Calculations on ordered Mg0.6Cd0.4Se [I-4m2] with PBEsol+D3 yield an average volume per atom of 26.6 Å3/atom.

Calculations on C6 Si3 Ta1 Zr2 [P3m1] with PET-MAD-S 1.6 (machine-learned potential) yield an average volume per atom of 13.0 Å3/atom.